Simulation summary

Task: estimate the optB86b-vdW result for a 2D sheet of InS.
Answer: ionization potential 6.4 eV

Q: What does DFT-PBEsol give for the (110) facet of Al<sub>4</sub>CO<sub>4</sub> (#36) (9.6 Å film)?
A: The ionization potential is 4.2 eV.

Q: What does r²SCAN+D3(BJ) give for the (100) facet of MgBeSn<sub>2</sub>As<sub>4</sub> (#82) (5.8 Å film)?
A: The ionization potential is 4.9 eV.

Q: What does PBEsol+D3(BJ) give for the (100) surface of RbNaSe (P4/nmm) (7.2 Å film)?
A: The ionization potential is 3.8 eV.

Q: What does HSE12s+SOC give for a 2D sheet of Y<sub>2</sub>CI<sub>2</sub> (#164) (3 layers)?
A: The ionization potential is 5.4 eV.

Task: estimate the DFT-HSE06 result for the (11-20) facet of Li<sub>2</sub>SrSe<sub>2</sub> (#164) (6.4 Å film).
Answer: ionization potential 5.2 eV

Q: What does DFT-PBEsol give for the (100) facet of Si<sub>4</sub>CGe<sub>3</sub> (#121) (10.5 Å film)?
A: The ionization potential is 4.9 eV.

Task: estimate the DFT-r2SCAN result for the (001) facet of ZrP<sub>2</sub>O<sub>7</sub> (#58) (5.4 Å film).
Answer: ionization potential 8.9 eV